DFT results

When perovskite SrTiO3 with 4 Sr replaced by Ca in a supercell of 8 formula units (one quasi-random cell, (001) film at 0% biaxial strain, space group Pm, pseudocubic axes a ≤ b, single domain at 0 K and fixed strain) is calculated with r²SCAN+rVV10 with PBEsol's Born charges and ε∞ (remark: this method missed its lab check; the perovskite cell's tilts and polarity may come from its cation order; for one orientation of the dopants; the cell is polar, so this may be a frozen ferroelectric's response; omits the quantum motion that keeps real SrTiO3 non-polar), the out-of-plane dielectric constant between fields of ±1 MV/cm is 144, the electric-field-induced polarisation normal to the film plane at 1 MV/cm is 12.66 μC/cm2 and the ESD (1 MV/cm, field normal to film) is 5.84 J/cm³.
We ran LDA on rutile TiO2 with 1 Al for Ti and 1 interstitial H in 8 formula units (lowest arrangement found, (110) film at -2% biaxial strain, space group P1, the ideal rutile cell's axes a ≤ b, single domain at 0 K and fixed strain) (remark: the same calculation in r2SCAN+rVV10 missed its lab check; the cell is polar, so this may be a frozen ferroelectric's response; undoped rutile TiO2 comes out much too soft) and found that its out-of-plane dielectric constant between fields of ±1 MV/cm is 72.7, its through-thickness polarization induced by a 1 MV/cm field (polarity with the weaker response) is 5.42 μC/cm2 and its energy density ∫E dP on charging to 1 MV/cm in the stiffer of the two out-of-plane directions is 2.61 J/cm³.
When the Ruddlesden-Popper form of Sr4Ti3O10 ((001) film clamped to the lattice of SrRuO3, space group Cmc21, the ideal Ruddlesden-Popper cell's axes a ≤ b, single domain at 0 K and fixed strain) is calculated with PBEsol (remark: the same calculation in r2SCAN+rVV10 missed its lab check; functionals disagree on whether it's polar; the cell is polar, so this may be a frozen ferroelectric's response; its symmetry isn't settled), the out-of-plane dielectric constant between fields of ±1 MV/cm is 38.4, the electric-field-induced polarisation normal to the film plane at 1 MV/cm is 3.31 μC/cm2 and the ESD (1 MV/cm, field normal to film) is 1.65 J/cm³.
We ran LDA on Al-doped, O-deficient anatase TiO2 (2 Al_Ti + 1 V_O in 24 f.u.) (most stable of the configurations tested, unstressed P2/m structure, axes as in ideal anatase with a ≤ b, single-domain constant-strain values at 0 K) (remark: the same calculation in r2SCAN+rVV10 missed its lab check) and found that its large-signal εr (E ∥ b, ±1 MV/cm) is 47.3, its induced dipole moment per unit volume along b in a 1 MV/cm field is 4.10 μC/cm2 and its ESD at 1 MV/cm along b is 2.05 J/cm³.
We ran r²SCAN+rVV10 with PBEsol's Born charges and ε∞ on a periodic (100) heterostructure of rutile-structured TiO2 and GeO2 (2 and 2 cation planes in turn, stress-free, space group Pmn21, the ideal rutile cell's axes, single domain at 0 K and fixed strain) (remark: this method missed its lab check; undoped rutile TiO2 comes out much too soft) and found that its mean out-of-plane relative permittivity over a field sweep of ±1 MV cm⁻¹ is 25.7, its ΔP⊥ at an out-of-plane field of 1 MV/cm is 2.19 μC/cm2 and its energy storage density at 1 MV/cm perpendicular to the layers is 1.09 J/cm³.
When perovskite SrTiO3 with 1 Ti replaced by Zn and 2 Sr by La in a supercell of 4 formula units (lowest-energy configuration found, zero stress, space group P1, pseudocubic axes a ≤ b ≤ c, single-domain response at 0 K and constant strain) is calculated with LDA (remark: the same calculation in r2SCAN+rVV10 missed its lab check; the cell is polar, so this may be a frozen ferroelectric's response; omits the quantum motion that keeps real SrTiO3 non-polar), the ΔD/(ε0 ΔE) along a between E = ±1 MV/cm is 89.7, the P(1 MV/cm) − P(0) along a in the stiffer sense is 7.29 μC/cm2, the volumetric energy density on charging to 1 MV cm⁻¹ in the dielectrically stiffer sense along a is 3.34 J/cm³, the induced dipole moment per unit volume along a at 1 MV/cm (softer bias polarity) is 8.43 μC/cm2 and the a-axis stored energy density U at 1 MV/cm for the softer polarity is 3.99 J/cm³.
We ran PBEsol on perovskite SrHfO3 ((001) film at -2% biaxial strain, space group P21/m, pseudocubic axes a ≤ b, single domain at 0 K and fixed strain) (remark: not checked against measurements) and found that its out-of-plane dielectric constant between fields of ±1 MV/cm is 35.4, its electric-field-induced polarisation normal to the film plane at 1 MV/cm is 3.05 μC/cm2 and its ESD (1 MV/cm, field normal to film) is 1.53 J/cm³.
When anatase TiO2 with 2 Ga for Ti and 2 interstitial Li in 8 formula units (lowest arrangement found, stress-free, space group P-1, the ideal anatase cell's axes a ≤ b, single domain at 0 K and fixed strain) is calculated with LDA (remark: the same calculation in r2SCAN+rVV10 missed its lab check), the ΔD/(ε0 ΔE) along a between E = ±1 MV/cm is 60.8, the change in a-axis polarization from 0 to 1 MV/cm is 5.29 μC/cm2 and the a-axis stored energy density U at 1 MV/cm is 2.58 J/cm³.
We ran r²SCAN+rVV10 with PBEsol's Born charges and ε∞ on Ga-doped rutile TiO2 with 2 Ga replacing Ti and 1 O vacancy per 8 formula units (lowest-energy configuration found, (101) film epitaxially strained to SnO2, space group P1, ideal rutile axes, single domain at 0 K and constant strain) (remark: this method missed its lab check; for one orientation of the dopants; the cell is polar, so this may be a frozen ferroelectric's response; undoped rutile TiO2 comes out much too soft) and found that its out-of-plane dielectric constant between fields of ±1 MV/cm is 65.7, its through-thickness polarization induced by a 1 MV/cm field (polarity with the weaker response) is 4.63 μC/cm2 and its energy density ∫E dP on charging to 1 MV/cm in the stiffer of the two out-of-plane directions is 2.27 J/cm³.
When TiO2 (rutile) ((101) film at 0% biaxial strain, space group P42/mnm, the ideal rutile cell's axes, single domain at 0 K and fixed strain) is calculated with r²SCAN+rVV10 with PBEsol's Born charges and ε∞ (remark: this method missed its lab check; undoped rutile TiO2 comes out much too soft), the out-of-plane dielectric constant between fields of ±1 MV/cm is 273, the electric-field-induced polarisation normal to the film plane at 1 MV/cm is 24.11 μC/cm2 and the ESD (1 MV/cm, field normal to film) is 10.25 J/cm³.
We ran r²SCAN+rVV10 with PBEsol's Born charges and ε∞ on rutile TiO2 with 1 Sn for Ti in 8 formula units ((101) film clamped to the lattice of RuO2, space group P-1, the ideal rutile cell's axes, single domain at 0 K and fixed strain) (remark: this method missed its lab check; functionals disagree on whether it's polar; for one orientation of the dopants; undoped rutile TiO2 comes out much too soft) and found that its out-of-plane dielectric constant between fields of ±1 MV/cm is 199, its electric-field-induced polarisation normal to the film plane at 1 MV/cm is 17.52 μC/cm2 and its ESD (1 MV/cm, field normal to film) is 6.71 J/cm³.
When anatase TiO2 with 1 Lu for Ti and 1 F for O in 8 formula units (lowest arrangement found, stress-free, space group Cmm2, the ideal anatase cell's axes a ≤ b, single domain at 0 K and fixed strain) is calculated with PBEsol (remark: the same calculation in r2SCAN+rVV10 missed its lab check; the cell is polar, so this may be a frozen ferroelectric's response), the large-signal εr (E ∥ b, ±1 MV/cm) is 109, the induced dipole moment per unit volume along b in a 1 MV/cm field is 9.54 μC/cm2 and the ESD at 1 MV/cm along b is 4.03 J/cm³.
When TiO2:Al (rutile, 4 Al_Ti + 2 V_O in 12 f.u.) (one quasi-random cell, stress-free, space group Pm, the ideal rutile cell's axes a ≤ b, single domain at 0 K and fixed strain) is calculated with r²SCAN+rVV10 with PBEsol's Born charges and ε∞ (remark: this method missed its lab check; undoped rutile TiO2 comes out much too soft), the large-signal εr (E ∥ b, ±1 MV/cm) is 37.9, the change in b-axis polarization from 0 to 1 MV/cm, for the stiffer sign of the field is 3.24 μC/cm2, the stored energy density at 1 MV/cm along the b axis for the stiffer field polarity is 1.61 J/cm³, the ΔPb from 0 to 1 MV/cm (E ∥ b, softer sense) is 3.30 μC/cm2 and the energy storage density at 1 MV/cm along b, in the softer direction is 1.64 J/cm³.
When rock-salt MgO with 2 Be for Mg in 16 formula units (one quasi-random cell, (111) film at +2% biaxial strain, space group P1, pseudocubic axes a ≤ b ≤ c, single domain at 0 K and fixed strain) is calculated with LDA (remark: not checked against measurements; r2SCAN+rVV10 misses the rise in permittivity seen in real (Be,Mg)O films), the out-of-plane dielectric constant between fields of ±1 MV/cm is 10.1, the electric-field-induced polarisation normal to the film plane at 1 MV/cm is 0.81 μC/cm2 and the ESD (1 MV/cm, field normal to film) is 0.40 J/cm³.
We ran r²SCAN+rVV10 with PBEsol's Born charges and ε∞ on a (110)-oriented SrTiO3/BaZrO3 perovskite superlattice (1 and 1 cation planes in turn, stress-free, space group Fmm2, pseudocubic axes a ≤ b, single domain at 0 K and fixed strain) (remark: this method missed its lab check; the cell is polar, so this may be a frozen ferroelectric's response; omits the quantum motion that keeps real SrTiO3 non-polar) and found that its mean out-of-plane relative permittivity over a field sweep of ±1 MV cm⁻¹ is 59.1, its ΔP⊥ at an out-of-plane field of 1 MV/cm is 5.15 μC/cm2 and its energy storage density at 1 MV/cm perpendicular to the layers is 2.55 J/cm³.
When perovskite LaScO3 ((001) film at -2% biaxial strain, space group P21/m, pseudocubic axes a ≤ b, single domain at 0 K and fixed strain) is calculated with LDA (remark: not checked against measurements), the out-of-plane dielectric constant between fields of ±1 MV/cm is 32.3, the electric-field-induced polarisation normal to the film plane at 1 MV/cm is 2.77 μC/cm2 and the ESD (1 MV/cm, field normal to film) is 1.38 J/cm³.
When a (111)-oriented SrTiO3/SrHfO3 perovskite superlattice (layers 1 and 1 cation planes thick, unstressed P21/c cell, pseudo-cubic axes ordered a ≤ b ≤ c, one domain at 0 K, strain held fixed) is calculated with r²SCAN+rVV10 with PBEsol's Born charges and ε∞ (remark: this method missed its lab check; omits the quantum motion that keeps real SrTiO3 non-polar), the mean out-of-plane relative permittivity over a field sweep of ±1 MV cm⁻¹ is 47.8, the ΔP⊥ at an out-of-plane field of 1 MV/cm is 4.14 μC/cm2 and the energy storage density at 1 MV/cm perpendicular to the layers is 2.07 J/cm³.
We ran PBEsol on rock-salt-structured MgO with Mg-site Be substitution (4 in 16 f.u.) (one quasi-random cell, (001) film at 0% biaxial strain, space group P1, pseudocubic axes a ≤ b, single domain at 0 K and fixed strain) (remark: not checked against measurements; r2SCAN+rVV10 misses the rise in permittivity seen in real (Be,Mg)O films) and found that its out-of-plane dielectric constant between fields of ±1 MV/cm is 10.6, its electric-field-induced polarisation normal to the film plane at 1 MV/cm is 0.85 μC/cm2 and its ESD (1 MV/cm, field normal to film) is 0.42 J/cm³.
When Zr-doped rutile TiO2 (1 Zr replacing Ti in 8 formula units) ((110) film clamped to the lattice of RuO2, space group P1, the ideal rutile cell's axes a ≤ b, single domain at 0 K and fixed strain) is calculated with r²SCAN+rVV10 with PBEsol's Born charges and ε∞ (remark: this method missed its lab check; functionals give different space groups; for one orientation of the dopants; seems to include a switch that may be irreversible; the cell is polar, so this may be a frozen ferroelectric's response; undoped rutile TiO2 comes out much too soft), the out-of-plane dielectric constant between fields of ±1 MV/cm is 345, the through-thickness polarization induced by a 1 MV/cm field (polarity with the weaker response) is 29.05 μC/cm2 and the energy density ∫E dP on charging to 1 MV/cm in the stiffer of the two out-of-plane directions is 12.45 J/cm³.
We ran LDA on rutile-type TiO2 with 1 Ba and 2 Ta substituted on the Ti sublattice per 8-formula-unit cell (lowest-energy ordering found, stress-free Cm structure, ideal rutile setting with a ≤ b, clamped single-domain response at 0 K) (remark: the same calculation in r2SCAN+rVV10 missed its lab check; the rutile cell is probably only metastable; the rutile cell is partly reconstructed; undoped rutile TiO2 comes out much too soft) and found that its dielectric constant along c between fields of ±1 MV/cm is 28.5, its induced polarization at 1 MV/cm in the stiffer direction along the c axis is 2.40 μC/cm2, its energy-storage density W at E = 1 MV/cm (E ∥ c, stiffer polarity) is 1.18 J/cm³, its field-induced polarization at 1 MV/cm along c (softer field polarity) is 2.47 μC/cm2 and its energy stored per unit volume at 1 MV/cm with the field along c in the more easily polarised sense is 1.24 J/cm³.
When perovskite SrTiO3 with 1 Ti replaced by Hf in a supercell of 4 formula units ((111) film at +2% biaxial strain, space group P1, pseudocubic axes a ≤ b ≤ c, single domain at 0 K and fixed strain) is calculated with r²SCAN+rVV10 with PBEsol's Born charges and ε∞ (remark: this method missed its lab check; for one orientation of the dopants; the cell is polar, so this may be a frozen ferroelectric's response; omits the quantum motion that keeps real SrTiO3 non-polar), the out-of-plane dielectric constant between fields of ±1 MV/cm is 67.0, the through-thickness polarization induced by a 1 MV/cm field (polarity with the weaker response) is 5.78 μC/cm2 and the energy density ∫E dP on charging to 1 MV/cm in the stiffer of the two out-of-plane directions is 2.94 J/cm³.
When Sr3Ti2O7 in the Ruddlesden-Popper structure with lanthanum on strontium sites and aluminum on titanium sites (1 La and 1 Al in 2 formula units) (lowest arrangement found, stress-free, space group Pm, the ideal Ruddlesden-Popper cell's axes a ≤ b, single domain at 0 K and fixed strain) is calculated with LDA (remark: the same calculation in r2SCAN+rVV10 missed its lab check; functionals disagree on whether it's polar; its symmetry isn't settled), the large-signal εr (E ∥ b, ±1 MV/cm) is 63.5, the change in b-axis polarization from 0 to 1 MV/cm, for the stiffer sign of the field is 5.43 μC/cm2, the stored energy density at 1 MV/cm along the b axis for the stiffer field polarity is 2.49 J/cm³, the ΔPb from 0 to 1 MV/cm (E ∥ b, softer sense) is 5.63 μC/cm2 and the energy storage density at 1 MV/cm along b, in the softer direction is 2.57 J/cm³.
We ran LDA on anatase TiO2 with 2 Ca for Ti and 2 O vacancies in 8 formula units (lowest arrangement found, stress-free, space group P-1, the ideal anatase cell's axes a ≤ b, single domain at 0 K and fixed strain) (remark: the same calculation in r2SCAN+rVV10 missed its lab check; the anatase cell is probably only metastable; the anatase cell is partly reconstructed) and found that its dielectric constant along c between fields of ±1 MV/cm is 15.4, its change in c-axis polarization from 0 to 1 MV/cm is 1.27 μC/cm2 and its stored energy density U under an electric field of 1 MV/cm along c is 0.63 J/cm³.
We ran PBEsol on Ruddlesden-Popper Sr3Ti2O7 ((001) film at -1% biaxial strain, space group I4/mmm, the ideal Ruddlesden-Popper cell's axes a ≤ b, single domain at 0 K and fixed strain) (remark: the same calculation in r2SCAN+rVV10 missed its lab check) and found that its out-of-plane dielectric constant between fields of ±1 MV/cm is 32.7, its electric-field-induced polarisation normal to the film plane at 1 MV/cm is 2.81 μC/cm2 and its ESD (1 MV/cm, field normal to film) is 1.40 J/cm³.
When SrZrO3 (perovskite) (single-domain (110) film, -2% biaxial epitaxial strain, Pnma, apc ≤ bpc, at 0 K and constant strain) is calculated with r²SCAN+rVV10 with PBEsol's Born charges and ε∞ (remark: not checked against measurements), the out-of-plane dielectric constant between fields of ±1 MV/cm is 34.0, the electric-field-induced polarisation normal to the film plane at 1 MV/cm is 2.93 μC/cm2 and the ESD (1 MV/cm, field normal to film) is 1.46 J/cm³.
When a periodic (001) heterostructure of rutile-structured TiO2 and HfO2 (7 and 1 cation planes in turn, stress-free, space group Pmna, the ideal rutile cell's axes a ≤ b, single domain at 0 K and fixed strain) is calculated with PBEsol (remark: the same calculation in r2SCAN+rVV10 missed its lab check; undoped rutile TiO2 comes out much too soft), the mean out-of-plane relative permittivity over a field sweep of ±1 MV cm⁻¹ is 249, the ΔP⊥ at an out-of-plane field of 1 MV/cm is 21.97 μC/cm2 and the energy storage density at 1 MV/cm perpendicular to the layers is 9.63 J/cm³.
We ran PBEsol on anatase TiO2 with 4 Te for Ti in 8 formula units (one quasi-random cell, stress-free, space group P1, the ideal anatase cell's axes a ≤ b, single domain at 0 K and fixed strain) (remark: the same calculation in r2SCAN+rVV10 missed its lab check; the anatase cell is partly reconstructed; functionals give different forms of the anatase cell; the cell is polar, so this may be a frozen ferroelectric's response) and found that its dielectric constant along c between fields of ±1 MV/cm is 37.8, its induced polarization at 1 MV/cm in the stiffer direction along the c axis is 3.12 μC/cm2, its energy-storage density W at E = 1 MV/cm (E ∥ c, stiffer polarity) is 1.52 J/cm³, its field-induced polarization at 1 MV/cm along c (softer field polarity) is 3.40 μC/cm2 and its energy stored per unit volume at 1 MV/cm with the field along c in the more easily polarised sense is 1.74 J/cm³.
When TiO2 (rutile) ((001) film clamped to the lattice of SnO2, space group I-4, the ideal rutile cell's axes a ≤ b, single domain at 0 K and fixed strain) is calculated with PBEsol (remark: the same calculation in r2SCAN+rVV10 missed its lab check; undoped rutile TiO2 comes out much too soft), the out-of-plane dielectric constant between fields of ±1 MV/cm is 160, the electric-field-induced polarisation normal to the film plane at 1 MV/cm is 14.05 μC/cm2 and the ESD (1 MV/cm, field normal to film) is 7.07 J/cm³.
We ran LDA on TiO2 (rutile) ((001) film clamped to the lattice of MoO2, space group I-4, the ideal rutile cell's axes a ≤ b, single domain at 0 K and fixed strain) (remark: the same calculation in r2SCAN+rVV10 missed its lab check; undoped rutile TiO2 comes out much too soft) and found that its out-of-plane dielectric constant between fields of ±1 MV/cm is 95.3, its electric-field-induced polarisation normal to the film plane at 1 MV/cm is 8.35 μC/cm2 and its ESD (1 MV/cm, field normal to film) is 4.18 J/cm³.
We ran LDA on Mg-doped rutile TiO2 with 1 Mg replacing Ti and 1 O vacancy per 8 formula units (coherent (110) epitaxy on MoO2, most stable of the configurations tested, P1, ideal rutile setting with a ≤ b, single-domain state at 0 K, strain held fixed) (remark: the same calculation in r2SCAN+rVV10 missed its lab check; for one orientation of the dopants; the cell is polar, so this may be a frozen ferroelectric's response; undoped rutile TiO2 comes out much too soft) and found that its out-of-plane dielectric constant between fields of ±1 MV/cm is 39.7, its through-thickness polarization induced by a 1 MV/cm field (polarity with the weaker response) is 3.33 μC/cm2 and its energy density ∫E dP on charging to 1 MV/cm in the stiffer of the two out-of-plane directions is 1.63 J/cm³.
When Mg-doped rutile TiO2 with 1 Mg replacing Ti and 1 O vacancy per 8 formula units (single-domain epitaxial (110) film at 0 K, biaxial strain of 0%, fixed cell, most stable of the arrangements tested, Cm phase, ideal rutile frame with a ≤ b) is calculated with PBEsol (remark: the same calculation in r2SCAN+rVV10 missed its lab check; for one orientation of the dopants; the cell is polar, so this may be a frozen ferroelectric's response; undoped rutile TiO2 comes out much too soft), the out-of-plane dielectric constant between fields of ±1 MV/cm is 81.9, the through-thickness polarization induced by a 1 MV/cm field (polarity with the weaker response) is 5.73 μC/cm2 and the energy density ∫E dP on charging to 1 MV/cm in the stiffer of the two out-of-plane directions is 2.73 J/cm³.
When rutile TiO2 with 1 Zr for Ti in 8 formula units ((110) film clamped to the lattice of MoO2, space group Cm, the ideal rutile cell's axes a ≤ b, single domain at 0 K and fixed strain) is calculated with r²SCAN+rVV10 with PBEsol's Born charges and ε∞ (remark: this method missed its lab check; for one orientation of the dopants; the cell is polar, so this may be a frozen ferroelectric's response; undoped rutile TiO2 comes out much too soft), the out-of-plane dielectric constant between fields of ±1 MV/cm is 73.9, the electric-field-induced polarisation normal to the film plane at 1 MV/cm is 6.46 μC/cm2 and the ESD (1 MV/cm, field normal to film) is 3.18 J/cm³.